Simulation summary

With r²SCAN+rVV10, we obtain for a gain peak (mostly the symmetric Sn-H stretch of SnH3 bonded to Si) in the infrared difference spectrum (after less before, reacting groups only, field normal to the surface, 20 cm-1 line width) of the step SnH4(g) → SnH3* + H* (at two bonded surface atoms (bare Si and bare Si)) on otherwise H-terminated Si(110) (1.3 nm² cell) (remark: the product may have lower forms) a harmonic wavenumber of 1891 cm-1.
With rev-vdW-DF2, we obtain for the band of the bend of CH bonded to two C and two Mo (mixed with the C-C stretch of CH bonded to two C and two Mo; the 5th highest in wavenumber of 7 such; 2 modes per cell) at the reacting site after the step RuCp2 → Ru(C5H5)* + C5H5* on clean (110) surface of molybdenum (1.1 nm² cell) (remark: such values missed their lab check in r2SCAN+rVV10; the product may have lower forms) a harmonic wavenumber (intensity-weighted mean) of 901 cm-1.
Calculations on B on Ga's site next to Li on Ga's site in wurtzite GaN in P63mc (charge -2, C1 symmetry, local vibrational mode: the 8th highest of 8 found about its light atoms, in a phonon gap) with r²SCAN (remark: its lab check passed, but had no case like this; further local modes may be missing) yield a harmonic wavenumber of 370 cm-1, a harmonic wavenumber (¹⁰B in place of ¹¹B at the defect's B) of 372 cm-1 and a harmonic wavenumber (¹⁵N in place of ¹⁴N at an N 1.55 Å from the defect's B) of 365 cm-1.
Calculations on the band of the rock of CH3 bonded to N (the 2nd highest in wavenumber of 3 such; one mode per cell) at the reacting site after the step SiMe3* → SiMe2* + Me* (earlier: SiMe3(NMe2) dissociates at its bond to NMe2) on clean (111) surface of iridium (1.0 nm² cell) with r²SCAN+rVV10 (remark: such values missed their lab check in r2SCAN+rVV10; the product may have lower forms) yield a harmonic wavenumber of 1125 cm-1 and a harmonic wavenumber with D in place of H of 921 cm-1.
With r²SCAN+rVV10, we obtain for a gain peak (mostly the antisymmetric deformation of CH3 bonded to O) in the infrared difference spectrum (after less before, reacting groups only, field normal to the surface, 20 cm-1 line width) of the step O-H* + SiMe3(OMe) → O-SiMe2(OMe)* + CH4 on amorphous SiO₂ slab bearing 4.1 OH per square nanometer of surface (1.5 nm² cell) (remark: such values missed their lab check in r2SCAN+rVV10; one small patch, and a learned potential made the glass; the product may have lower forms) a harmonic wavenumber of 1482 cm-1.
Calculations on the Al-Al pair (Al_Y–Al_Y) in cubic Y₂O₃ (charge 0, C1 symmetry, local vibrational mode: the highest of 3, mainly a stretch of O-Al) with r²SCAN (remark: its lab check passed, but had no case like this; the structure may be metastable in r2SCAN) yield a harmonic wavenumber of 660 cm-1 and a harmonic wavenumber (¹⁸O in place of ¹⁶O at an O 1.82 Å from the defect's Al) of 653 cm-1.
With r²SCAN, we obtain for N on O's site next to S on O's site in wurtzite ZnO in P63mc (charge +2, C1 symmetry, local vibrational mode: the 3rd highest of 4, mainly a stretch of Zn-S, in a phonon gap) (remark: its lab check passed, but had no case like this) a harmonic wavenumber of 315 cm-1, a harmonic wavenumber (¹⁵N in place of ¹⁴N at the defect's N) of 314 cm-1 and a harmonic wavenumber (³⁴S in place of ³²S at the defect's S) of 309 cm-1.
Calculations on the band of the rock of CH3 bonded to N (the lower in wavenumber of 2 such; one mode per cell) at the reacting site after the step NMe2* → MeN=CH2* + H* (earlier: NMe2 is adsorbed alone) on clean (0001) surface of ruthenium (1.0 nm² cell) with r²SCAN+rVV10 (remark: such values missed their lab check in r2SCAN+rVV10; the product may have lower forms) yield a harmonic wavenumber of 1085 cm-1 and a harmonic wavenumber with D in place of H of 824 cm-1.
Calculations on P on Si's site next to a vacancy of Zr in ZrSiO4 in I41/amd (charge -1, C1 symmetry, local vibrational mode: the 2nd highest of 3 found about its light atoms, mainly a stretch of Si-O, in a phonon gap) with HSE06 at r²SCAN's lattice (remark: its lab check passed, but had no case like this) yield a harmonic wavenumber of 777 cm-1.
With r²SCAN, we obtain for the S-H pair (S_P–Hᵢ) in 3C-GaP (charge 0, C3v symmetry, further mode above the host's phonon bands: the highest of 2, largest on a P with 4 Ga and 1 H as neighbours) a harmonic wavenumber of 413 cm-1.
With rev-vdW-DF2, we obtain for the band of the antisymmetric N-H stretch of hydrogen-bonded NH2 bonded to Si (one mode per cell) at the reacting site after the step N-H* + SiMe3(NMe2) → N-SiMe3* + HNMe2 on amorphous Si₃N₄ with surface NH₂ (4.3 nm⁻²) and NH (4.3 nm⁻²) (1.2 nm² cell) (remark: such values missed their lab check in r2SCAN+rVV10; one small patch, and a learned potential made the glass; the product may have lower forms) a harmonic wavenumber of 3484 cm-1.
Calculations on an O-for-As substitution (O_As) in zinc-blende AlAs in F-43m (charge +1, C3v symmetry, local vibrational mode: the highest of 5, 2-fold degenerate) with RPBE at r²SCAN's lattice (remark: the structure may be metastable in r2SCAN) yield a harmonic wavenumber (64-site cell, one k-point) of 448 cm-1.
With RPBE at r²SCAN's lattice, we obtain for the N-H pair (N_O–Hᵢ) in theta-Al₂O₃ (charge 0, at a 3-fold site of O, Cs symmetry, local vibrational mode: the 2nd highest of 2, a bend or wag of H across its bond to N) (remark: may lie within the host's longitudinal optical band) a harmonic wavenumber of 1000 cm-1.
With r²SCAN, we obtain for the P-Y pair (P_Ge–Y_Ge) in α-quartz GeO₂ in P3₁21 (charge 0, C1 symmetry, local vibrational mode: the 5th highest of 9, in a phonon gap) (remark: its lab check passed, but had no case like this) a harmonic wavenumber of 670 cm-1.
Calculations on the N-Sr pair (N_O–Sr_Hf) in ordered Hf₀.₅Zr₀.₅O₂ in Pc (polar orthorhombic phase, Hf and Zr in alternate (001) planes, charge +2, at a 3-fold site of O, C1 symmetry, local vibrational mode: the 2nd highest of 2, an asymmetric O-N-O stretch) with RPBE at r²SCAN's lattice (remark: its lab check passed, but had no case like this) yield a harmonic wavenumber of 970 cm-1.
Calculations on Mg on In's site next to Si on In's site in zinc-blende InP in F-43m (charge 0, Cs symmetry, local vibrational mode: the highest of 12 found about its light atoms, mainly a stretch of P-Si) with PBEsol at r²SCAN's lattice (remark: further local modes may be missing) yield a harmonic wavenumber (64-site cell, one k-point) of 419 cm-1.
Calculations on the band of the Mo-Cl stretch of Cl bonded to Mo (mixed with the skeletal bend at Mo bonded to Cl, Ge and two O; one mode per cell) at the reacting site after the step Ge-H* + MoO2Cl2 → Ge-MoO2Cl* + HCl on H–Ge(111) (one Ge–H bond per surface Ge) (1.2 nm² cell) with r²SCAN+rVV10 (remark: the product may have lower forms) yield a harmonic wavenumber of 437 cm-1 and a harmonic wavenumber with D in place of H of 437 cm-1.
With rev-vdW-DF2, we obtain for the band of the Si-H stretch of SiH bonded to two Ge and Si (one mode per cell) at the reacting site after the step PH3(g) → PH2* + H* (at the two atoms of one dimer (bare Si and bare Si)) on clean Si₀.₂₅Ge₀.₇₅(001)-2×1 (2.5 nm² cell) (remark: the product may have lower forms) a harmonic wavenumber of 2078 cm-1.
With rev-vdW-DF2, we obtain for the band of the C-C stretch of CH3 bonded to C (mixed with the rock of CH3 bonded to C; the higher in wavenumber of 2 such; one mode per cell) at the reacting site before the step O-AlMe(OiPr)* + H2O → O-Al(OH)(OiPr)* + CH4 (earlier: AlMe2(OiPr) monomer binds at O-H and loses Me as CH4) on amorphous InGaZnO₄ slab bearing 6.9 OH per square nanometer of surface (1.2 nm² cell) (remark: such values missed their lab check in r2SCAN+rVV10; one small patch, and a learned potential made the glass) a harmonic wavenumber of 1129 cm-1.
Calculations on Li on In's site in bixbyite In2O3 in Ia-3 (charge 0, C2 symmetry, local vibrational mode: the 3rd highest of 3, in a phonon gap) with r²SCAN (remark: its lab check passed, but had no case like this; may lie within the host's longitudinal optical band) yield a harmonic wavenumber of 272 cm-1, a harmonic wavenumber (80-site cell, one k-point) of 266 cm-1, a harmonic wavenumber (⁶Li in place of ⁷Li at the defect's Li) of 272 cm-1 and a harmonic wavenumber (¹⁸O in place of ¹⁶O at the defect's O) of 269 cm-1.
With r²SCAN, we obtain for the C-H pair (C_As–Hᵢ) in c-BAs (charge -1, C3v symmetry, local vibrational mode: the highest of 7 found about its light atoms, mainly a stretch of B-H) (remark: further local modes may be missing; rough, as the stretch pulls hard on its neighbours) a harmonic wavenumber of 2165 cm-1, a harmonic wavenumber (64-site cell, one k-point) of 2138 cm-1, a harmonic wavenumber (D in place of the defect's H) of 1604 cm-1 and a harmonic wavenumber (¹⁰B in place of ¹¹B at a B 1.21 Å from the defect's H) of 2174 cm-1.
Calculations on the band of the O-H stretch of hydrogen-bonded OH bonded to two Hf (the lower in wavenumber of 2 such; one mode per cell) at the reacting site before the step O-H* + O-HfCl3* → (O)2HfCl2* + HCl (earlier: HfCl4 binds at O-H and loses Cl as HCl; one surface proton had also moved) on hydroxylated m-HfO₂(001) with 7.6 bridging OH/nm² (1.1 nm² cell) with GGA-PBEsol (remark: such values missed their lab check in r2SCAN+rVV10) yield a harmonic wavenumber of 2739 cm-1.
With r²SCAN+rVV10, we obtain for a loss peak (mostly the Si-H stretch of SiH bonded to three Si) in the infrared difference spectrum (after less before, reacting groups only, field normal to the surface, 20 cm-1 line width) of the step Cl* + H* → HCl(g) (at the two atoms of one dimer (Si-Cl and Si-H)) on otherwise clean Si0.75Ge0.25(001)-2×1 (2.4 nm² cell) (remark: the product may have lower forms) a harmonic wavenumber of 2174 cm-1.
Calculations on a gain peak (mostly the C-H stretch of CH bonded to two C and Ru) in the infrared difference spectrum (after less before, reacting groups only, field normal to the surface, 20 cm-1 line width) of the step RuCp2 → Ru(C5H5)* + C5H5* on clean (111) surface of copper (0.9 nm² cell) with r²SCAN+rVV10 (remark: such values missed their lab check in r2SCAN+rVV10; the product may have lower forms) yield a harmonic wavenumber of 3232 cm-1.
Calculations on the N-S pair (N_O–S_O) in beta-Ga₂O₃ (charge +3, at a 3-fold site of O, C1 symmetry, local vibrational mode: the only one, shared by the defect's N and S) with RPBE at r²SCAN's lattice (remark: its lab check passed, but had no case like this) yield a harmonic wavenumber (80-site cell, one k-point) of 882 cm-1.
With RPBE, we obtain for the Mo-H pair (Mo_W–Hᵢ) in 2H-WSe₂ (2H polytype, at the measured lattice, charge 0, C2v symmetry, local vibrational mode: the 2nd highest of 3) a harmonic wavenumber (72-site cell, one k-point) of 1002 cm-1.
With HSE06 at r²SCAN's lattice, we obtain for the N-vacancy pair (N_O–V_La) in hexagonal La₂O₃ in P-3m1 (charge +1, at a 4-fold site of O, C1 symmetry, local vibrational mode: the 3rd highest of 3) (remark: its lab check passed, but had no case like this) a harmonic wavenumber of 694 cm-1.
Calculations on the Mg-N pair (Mg_Zr–N_O) in baddeleyite (ZrO₂) (charge 0, at a 3-fold site of O, C1 symmetry, local vibrational mode: the only one, mainly a stretch of O-N) with RPBE at r²SCAN's lattice (remark: its lab check passed, but had no case like this) yield a harmonic wavenumber of 1033 cm-1.